Simulation summary

According to r²SCAN on HSE06 geometries, F on O's site next to Y on Zr's site in monoclinic ZrO2 (space group P21/c) (charge -1, spin 1/2, on the O site with 3 Zr at a mean 2.09 Å, about C1 symmetry, nucleus: Zr with 7 O at 2.05 to 2.29 Å, 5.71 Å from the atom with the most spin) (remark: hardly checked against measurements for such a metal; the orbital term is left out, and may be large; the isotropic part lacks core polarization; in a test radical the isotropic part was over 25% off the all-electron value) has an axial hyperfine parameter b of ⁹¹Zr (defined by A∥ = a + 2b) of 0.51 MHz.